Within PBE, tungsten in Fm-3m is found to have a theoretical electronic band gap of 0.00 eV. In the lab, W (phase not stated) shows a band gap of 0 eV (a metal, no gap).